Calculated properties

Br1 Ca1 Mg1 P1 (R3m) by MACE-MPA-0+D3(BJ) (machine-learned potential) -> single-crystal elastic constant C11 89.31 GPa, single-crystal elastic constant C12 37.03 GPa, single-crystal elastic constant C13 24.66 GPa, single-crystal elastic constant C33 70.16 GPa, single-crystal elastic constant C44 3.27 GPa
BaO (P4/nmm) by PBE+D3(BJ) (remark: doubtful: the cell is unstable against strain in DFT) -> single-crystal elastic constant C11 56.57 GPa, single-crystal elastic constant C12 107.2 GPa, single-crystal elastic constant C13 6.02 GPa, single-crystal elastic constant C33 48.41 GPa, single-crystal elastic constant C44 13.11 GPa
Al2 O2 Se1 (I4/mmm) by MACE-MPA-0 (machine-learned potential) (remark: doubtful: the cell is unstable against strain in DFT) -> single-crystal elastic constant C11 210.8 GPa, single-crystal elastic constant C12 105.9 GPa, single-crystal elastic constant C13 25.86 GPa, single-crystal elastic constant C33 187.4 GPa, single-crystal elastic constant C44 -24.77 GPa
Au1 Ca2 N1 (Fm-3m) by MACE-MPA-0 (machine-learned potential) (remark: doubtful: the cell is unstable against strain in DFT) -> single-crystal elastic constant C11 119.7 GPa, single-crystal elastic constant C12 26.45 GPa, single-crystal elastic constant C44 -14.92 GPa
MgSnS2 (P4mm) by rev-vdW-DF2 (remark: doubtful: the cell is unstable against strain in DFT) -> single-crystal elastic constant C11 11.53 GPa, single-crystal elastic constant C12 143.2 GPa, single-crystal elastic constant C13 4.74 GPa, single-crystal elastic constant C33 24.04 GPa, single-crystal elastic constant C44 0.94 GPa
Nb (Fm-3m) by GFN1-xTB (tight binding) (remark: doubtful: the cell is unstable against strain in DFT) -> single-crystal elastic constant C11 31.86 GPa, single-crystal elastic constant C12 114.8 GPa, single-crystal elastic constant C44 -32.14 GPa
Al2 Pt1 Rh1 (P4/mmm) by MACE-MPA-0 (machine-learned potential) -> single-crystal elastic constant C11 170.0 GPa, single-crystal elastic constant C12 190.8 GPa, single-crystal elastic constant C13 178.0 GPa, single-crystal elastic constant C33 243.8 GPa, single-crystal elastic constant C44 82.66 GPa
Ag4BN2Cl (P4/mmm) by PET-OMAD-S (machine-learned potential) -> single-crystal elastic constant C11 113.2 GPa, single-crystal elastic constant C12 63.07 GPa, single-crystal elastic constant C13 66.12 GPa, single-crystal elastic constant C33 118.4 GPa, single-crystal elastic constant C44 -143.0 GPa
P3 Sc2 Tl1 (P-6m2) by MACE-MPA-0 (machine-learned potential) -> single-crystal elastic constant C11 117.8 GPa, single-crystal elastic constant C12 43.08 GPa, single-crystal elastic constant C13 33.97 GPa, single-crystal elastic constant C33 119.1 GPa, single-crystal elastic constant C44 -1.94 GPa
B1 N5 Sc2 Y2 (I4/mmm) by PET-OMAD-S (machine-learned potential) -> single-crystal elastic constant C11 275.2 GPa, single-crystal elastic constant C12 57.88 GPa, single-crystal elastic constant C13 78.72 GPa, single-crystal elastic constant C33 405.6 GPa, single-crystal elastic constant C44 -10.71 GPa
I2 Lu1 O2 Sc1 (P4mm) by SevenNet-l3i5+D3(BJ) (machine-learned potential) -> single-crystal elastic constant C11 127.6 GPa, single-crystal elastic constant C12 31.49 GPa, single-crystal elastic constant C13 9.24 GPa, single-crystal elastic constant C33 35.91 GPa, single-crystal elastic constant C44 -7.29 GPa
Ti (Im-3m) by RPBE (remark: doubtful: the cell is unstable against strain in DFT) -> single-crystal elastic constant C11 86.06 GPa, single-crystal elastic constant C12 110.2 GPa, single-crystal elastic constant C44 42.46 GPa
body-centered cubic nickel by LDA (remark: doubtful: the cell is unstable against strain in DFT) -> single-crystal elastic constant C11 213.1 GPa, single-crystal elastic constant C12 271.4 GPa, single-crystal elastic constant C44 199.4 GPa
Cd1 Pb1 Se2 (R3m) by SevenNet-l3i5 (machine-learned potential) -> single-crystal elastic constant C11 43.17 GPa, single-crystal elastic constant C12 26.54 GPa, single-crystal elastic constant C13 28.94 GPa, single-crystal elastic constant C33 62.39 GPa, single-crystal elastic constant C44 -0.41 GPa
lutetium hexaboride (Pm-3m) by SevenNet-l3i5 (machine-learned potential) -> single-crystal elastic constant C11 365.1 GPa, single-crystal elastic constant C12 73.23 GPa, single-crystal elastic constant C44 -5.83 GPa
Li1 Rb1 Se1 (F-43m) by r²SCAN (remark: doubtful: the cell is unstable against strain in DFT) -> single-crystal elastic constant C11 35.17 GPa, single-crystal elastic constant C12 12.21 GPa, single-crystal elastic constant C44 -45.99 GPa
Ir1 Zr1 (Pm-3m) by GGA-PBEsol (remark: doubtful: the cell is unstable against strain in DFT) -> single-crystal elastic constant C11 170.7 GPa, single-crystal elastic constant C12 224.4 GPa, single-crystal elastic constant C44 62.37 GPa
MgGeSi2O6 (R3) by MACE-MPA-0 (machine-learned potential) (remark: doubtful: it relaxed to a cell whose proportions differ from the given one's by over 8%) -> single-crystal elastic constant C11 225.2 GPa, single-crystal elastic constant C12 77.61 GPa, single-crystal elastic constant C13 4.89 GPa, single-crystal elastic constant C33 41.67 GPa, single-crystal elastic constant C44 -12.89 GPa
I2 N1 Na4 P1 (P3m1) by PET-MAD-S 1.6 (machine-learned potential) -> single-crystal elastic constant C11 21.47 GPa, single-crystal elastic constant C12 29.66 GPa, single-crystal elastic constant C13 11.42 GPa, single-crystal elastic constant C33 39.66 GPa, single-crystal elastic constant C44 10.41 GPa
InBN2 (P3m1) by GGA-PBEsol (remark: doubtful: the cell is unstable against strain in DFT) -> single-crystal elastic constant C11 31.16 GPa, single-crystal elastic constant C12 330.0 GPa, single-crystal elastic constant C13 110.0 GPa, single-crystal elastic constant C33 563.3 GPa, single-crystal elastic constant C44 49.03 GPa
delafossite copper(I) aluminate (R-3m) by GGA-PBEsol (remark: doubtful: the cell is unstable against strain in DFT) -> single-crystal elastic constant C11 346.4 GPa, single-crystal elastic constant C12 108.4 GPa, single-crystal elastic constant C13 93.15 GPa, single-crystal elastic constant C33 275.4 GPa, single-crystal elastic constant C44 -70.27 GPa
Ag1 Cu1 In1 Pd1 (F-43m) by MACE-MPA-0 (machine-learned potential) -> single-crystal elastic constant C11 102.8 GPa, single-crystal elastic constant C12 107.5 GPa, single-crystal elastic constant C44 54.42 GPa
InAuO (P4/mmm) by GGA-PBE (remark: doubtful: the cell is unstable against strain in DFT) -> single-crystal elastic constant C11 73.89 GPa, single-crystal elastic constant C12 87.34 GPa, single-crystal elastic constant C13 76.19 GPa, single-crystal elastic constant C33 84.96 GPa, single-crystal elastic constant C44 -4.04 GPa
CuHgO2 (P3m1) by MACE-MPA-0 (machine-learned potential) -> single-crystal elastic constant C11 82.35 GPa, single-crystal elastic constant C12 81.90 GPa, single-crystal elastic constant C13 59.98 GPa, single-crystal elastic constant C33 171.0 GPa, single-crystal elastic constant C44 -70.18 GPa